First-principles data

## CsAcSSe (space group R3m, #160)
SevenNet-l3i5+D3(BJ) (machine-learned potential) results
shear modulus (VRH average): 13.76 GPa
Hill-averaged Young's modulus: 35.48 GPa
elastic stiffness c11: 46.31 GPa
elastic stiffness c12: 18.28 GPa
elastic stiffness c13: 17.62 GPa
elastic stiffness c33: 53.57 GPa

## Cu3Sn4 (space group C2/m, #12)
SevenNet-l3i5 (machine-learned potential) results
shear modulus (VRH average): 17.08 GPa
Hill-averaged Young's modulus: 47.28 GPa
νH: 0.384
aggregate compressional wave velocity VP: 3.460 km s⁻¹
transverse elastic wave velocity in the polycrystal: 1.502 km s⁻¹
Debye temperature ΘD from the average sound velocity: 183.5 K

## Al7P3As2Sb2 (space group R3m, #160)
DFT-PBEsol results
shear modulus (VRH average): 37.52 GPa
Hill-averaged Young's modulus: 95.55 GPa
elastic stiffness c11: 126.9 GPa
elastic stiffness c12: 44.17 GPa
elastic stiffness c13: 37.76 GPa
elastic stiffness c33: 139.7 GPa

## Zr4PdAu (space group Cmmm, #65)
EAM (force field) results
shear modulus (VRH average): 23.29 GPa
Hill-averaged Young's modulus: 65.75 GPa
νH: 0.412
aggregate compressional wave velocity VP: 4.255 km s⁻¹
transverse elastic wave velocity in the polycrystal: 1.649 km s⁻¹
Debye temperature ΘD from the average sound velocity: 199.9 K

## MgCd2Se3 (space group P-3m1, #164)
DFT-r2SCAN results
shear modulus (VRH average): 36.49 GPa
Hill-averaged Young's modulus: 93.02 GPa
elastic stiffness c11: 117.9 GPa
elastic stiffness c12: 43.34 GPa
elastic stiffness c13: 44.94 GPa

## ordered Sn0.5Ge0.5Se0.5Te0.5 (space group P21/m, #11)
DFT (LDA) results
shear modulus (VRH average): 20.17 GPa
Hill-averaged Young's modulus: 50.76 GPa
νH: 0.258

## D022 TaPt3
MACE-MPA-0 (machine-learned potential) results
shear modulus (VRH average): 113.3 GPa
Hill-averaged Young's modulus: 301.5 GPa
elastic stiffness c11: 408.6 GPa
elastic stiffness c12: 253.5 GPa
elastic stiffness c13: 235.2 GPa
elastic stiffness c33: 410.7 GPa

## Ba2Ag2SnAs (space group P-6m2, #187)
MACE-MPA-0 (machine-learned potential) results
shear modulus (VRH average): 18.51 GPa
Hill-averaged Young's modulus: 46.72 GPa
elastic stiffness c11: 64.04 GPa
elastic stiffness c12: 28.67 GPa
elastic stiffness c13: 19.21 GPa
elastic stiffness c33: 42.40 GPa

## Ta2Ti2CN (space group Imm2)
PET-OMat-S (machine-learned potential) results
shear modulus (VRH average): 66.79 GPa
Hill-averaged Young's modulus: 177.9 GPa
νH: 0.332
aggregate compressional wave velocity VP: 5.180 km s⁻¹
transverse elastic wave velocity in the polycrystal: 2.601 km s⁻¹
Debye temperature ΘD from the average sound velocity: 364.2 K

## La2Cu4Zn2GaSn (space group C222)
PET-MAD-S 1.6 (machine-learned potential) results
shear modulus (VRH average): 30.68 GPa
Hill-averaged Young's modulus: 82.56 GPa
νH: 0.345
aggregate compressional wave velocity VP: 4.145 km s⁻¹
transverse elastic wave velocity in the polycrystal: 2.015 km s⁻¹
Debye temperature ΘD from the average sound velocity: 253.9 K

## ordered Cs0.5Li0.5Br (space group P4/mmm, #123)
DFT-PBEsol results
shear modulus (VRH average): 6.95 GPa
Hill-averaged Young's modulus: 18.13 GPa
maximum zone-centre vibrational frequency of the computational cell: 132.9 cm⁻¹
νH: 0.305
aggregate compressional wave velocity VP: 2.740 km s⁻¹
transverse elastic wave velocity in the polycrystal: 1.452 km s⁻¹

## NaInTe2 (space group P-4m2, #115)
DFT-PBEsol results
shear modulus (VRH average): 3.27 GPa
Hill-averaged Young's modulus: 9.39 GPa
νH: 0.437

## ScHfRhZn (space group P4mm, #99)
PET-OMAD-S (machine-learned potential) results
shear modulus (VRH average): 41.90 GPa
Hill-averaged Young's modulus: 111.5 GPa
elastic stiffness c11: 142.6 GPa
elastic stiffness c12: 109.8 GPa
elastic stiffness c13: 81.92 GPa
elastic stiffness c33: 155.1 GPa

## Ba2AsTaO6 (space group Fm-3m)
MACE-MPA-0 (machine-learned potential) results
shear modulus (VRH average): 60.70 GPa
Hill-averaged Young's modulus: 159.2 GPa
νH: 0.311
aggregate compressional wave velocity VP: 5.594 km s⁻¹
transverse elastic wave velocity in the polycrystal: 2.929 km s⁻¹
Debye temperature ΘD from the average sound velocity: 398.1 K

## ordered K0.5Na0.5LiSe (space group P4mm, #99)
DFT-PBEsol results
shear modulus (VRH average): 15.32 GPa
Hill-averaged Young's modulus: 38.82 GPa
elastic stiffness c11: 58.76 GPa
elastic stiffness c12: 8.75 GPa
elastic stiffness c13: 20.56 GPa

## ordered Sn0.5Ge2.5N4 (space group Pm, #6)
PET-OMAD-S+D3(BJ) (machine-learned potential) results
shear modulus (VRH average): 62.14 GPa
Hill-averaged Young's modulus: 161.4 GPa
maximum zone-centre vibrational frequency of the computational cell: 904.2 cm⁻¹
νH: 0.298
empirical-model Hv: 9.383 GPa
aggregate compressional wave velocity VP: 6.257 km s⁻¹